Simulation summary

Calculations on the (110) face of monoclinic AuAlS2 (P2/c, #13) (film thickness 9.4 Å) with r2SCAN yield an ionisation energy of 6.02 eV.
With HSE12, we obtain for the point defect V_Se^× in a sheet of Sn3S4Se2 (36 atoms/cell) (remark: doubtful) an electron affinity (EA) of 4.87 eV.
With r2SCAN+SOC, we obtain for the point defect V_Hf^× (site 2 of 3) in trigonal Hf3Ti2W3C4 (P3m1, #156) (48-atom supercell, referenced to the pure elements) (remark: doubtful: it includes the strain energy of another functional's geometry) a defect formation enthalpy ΔHf of 4.51 eV.
Calculations on the point defect V_Se^× (site 3 of 4) in a sheet of Ta3WSe8 (36 atoms/cell) with MS-PBEl (remark: doubtful: a label or description may not fit the structure that was computed) yield a WF of 5.38 eV.
Calculations on B substituting for C (site 1 of 3) in Hf5TiC3N3 (P3m1) (1 in 9) with r2SCAN yield a density of states within about 0.4 eV of the Fermi energy of 0.221 states/eV per atom.
With r2SCAN, we obtain for the (101) surface of Mg2Sc2Ir4B (I4/mmm) (18.7 Å film) a WF of 4.08 eV.
With PBEsol, we obtain for Hf substituting for Zr in ZrTaCo4 (F-43m) (1 in 4) a density of states within about 0.4 eV of the Fermi energy of 1.325 states/eV per atom, a spin polarization P close to the Fermi level of -15.39 %, a total spin magnetic moment of the cell of 5.978 Bohr magnetons and a maximum local spin moment of 0.423 Bohr magnetons.
Calculations on the (0001) face of hexagonal CoAl3 (P63/mmc, #194) (film thickness 7.5 Å) with LDA yield a WF of 3.70 eV.
Calculations on Bi substituting for Sb in Sr4SbTe3 (Pm-3m) (1 in 4) with MACE-MPA-0 (machine-learned potential) yield a substitutional energy of 0.30 eV.
With PBEsol, we obtain for the (110) face of cubic LaAgInGa (F-43m, #216) (film thickness 10.0 Å) a calculated band gap of 0.00 eV.
With r2SCAN+D3(BJ), we obtain for the point defect As_S (site 1 of 2) in trigonal SnPtS2Te2 (P3m1, #156) (1 of 8 replaced) a substitutional energy of 0.99 eV.
With DD-r2SCANH, we obtain for the point defect P_Sn in tetragonal Sr2SnO4 (P42/ncm, #138) (1 of 4 replaced) (remark: doubtful) a total spin magnetic moment of the cell of 0.500 Bohr magnetons and a maximum local spin moment of 0.116 Bohr magnetons.
With r2SCAN, we obtain for the (001) surface of Y2Pt6Al (C2/m) (6.0 Å film) a WF of 4.51 eV.
Calculations on a sheet of trigonal Nb3S4 (P-3m1, #164) (1L nanosheet) with LDA (remark: doubtful: it includes the strain energy of another functional's geometry) yield a heat of formation of -1.31 eV per atom.
Calculations on the (11-20) face of rhombohedral Li2MgZnN2 (R3m, #160) (film thickness 3.5 Å) with SCAN+rVV10 (remark: doubtful: it includes the strain energy of another functional's geometry) yield a surface energy per unit area of 1.21 J m⁻².
With r2SCAN, we obtain for orthorhombic CdGeAsP (I212121, #24) a crystal density of 5.067 g/cm^3, a mean distance to the closest neighbouring atom of 2.429 Å, an a-axis lattice constant of 5.826 Å, a unit cell dimension b of 5.907 Å, a lattice parameter c of 11.08 Å and a mean bond length at the P site for 4-fold coordination of 2.466 Å.
Calculations on the (001) surface of Sr3SiO (Pnma) (10.6 Å film) with AM05 yield an ionisation energy of 0.54 eV.
With PBEsol, we obtain for the (010) surface of Ag3MnF7 (Cm) (3.5 Å film) an ionisation energy of 6.42 eV.
With HSE06, we obtain for the point defect V_Ag^× (next to 4 Ag and 8 Au) in monoclinic Au7Ag5 (C2/m, #12) (36 atoms/cell) a density of states within about 0.4 eV of the Fermi energy of 0.220 states/eV per atom.
Calculations on monoclinic Hg3HfS2Cl6 (P21/c, #14) with DD-RSH-CAM yield a calculated widest band gap in the vicinity of the Fermi level of 5.320 eV and a calculated highest occupied to lowest unoccupied eigenvalue gap of 5.320 eV.
With r2SCAN, we obtain for the (100) face of orthorhombic CaLa2Ni2 (Cmmm, #65) (film thickness 8.3 Å) a mean distance to the closest neighbouring atom of 2.649 Å, a slab thickness d between the centres of the outermost atoms of 6.872 Å and a smallest interatomic separation of 2.366 Å.
With r2SCAN, we obtain for monoclinic Y2HfZrN4 (P2/m, #10) an a-axis lattice constant of 5.738 Å, a unit cell dimension b of 3.311 Å and a lattice parameter c of 5.803 Å.
Calculations on the (11-20) surface of PdNiCu2 (R-3m) (5.2 Å film) with AM05 (remark: doubtful: it includes the strain energy of another functional's geometry) yield a surface energy per unit area of 2.32 J m⁻².
Calculations on the point defect Zn_Ga (next to 8 Ga and 4 Mn) in tetragonal Mn2Ga3 (P4/m, #83) (1 of 18 replaced) with r2SCAN yield a substitutional energy of -0.18 eV.
With PBEsol, we obtain for the (101) face of tetragonal Zr5MoRh4 (P4/mmm, #123) (film thickness 12.9 Å) a surface energy per unit area of 2.45 J m⁻².
With HSE06, we obtain for the (010) face of orthorhombic WAs2 (Cmc21, #36) (film thickness 5.9 Å) a WF of 5.09 eV.
Calculations on the point defect In_Al (8-fold site) in rhombohedral TiIr2RhAl4 (R-3m, #166) (1 of 16 replaced) with optB88-vdW (remark: not the ground state; doubtful: it includes the strain energy of another functional's geometry) yield a substitutional energy of 1.83 eV.
Calculations on the point defect Rb_Sr in orthorhombic SrO2 (Cmcm, #63) (1 of 12 replaced) with HSE06 yield a calculated widest band gap in the vicinity of the Fermi level of 2.893 eV, a calculated highest occupied to lowest unoccupied eigenvalue gap of 1.522 eV, a total spin magnetic moment of the cell of 1 Bohr magnetons and a maximum local spin moment of 0.343 Bohr magnetons.
Calculations on the (10-10) face of hexagonal Nb2Co3Ge (P63/mmc, #194) (film thickness 12.6 Å) with v2-sregTM yield a WF of 4.36 eV.
With r2SCAN, we obtain for the (001) face of orthorhombic Hf2O (Pnnm, #58) (film thickness 7.9 Å) a surface energy per unit area of 2.03 J m⁻².
With HSE06, we obtain for the (100) surface of BaMnFeP2 (I-4m2) (5.7 Å film) a WF of 3.18 eV.
Calculations on the point defect Ta_Hf^× (site 2 of 2) in trigonal Hf3TaSe8 (P-3m1, #164) (36-atom supercell, referenced to the pure elements) with optB88-vdW (remark: doubtful: it includes the strain energy of another functional's geometry) yield a defect formation enthalpy ΔHf of 2.04 eV.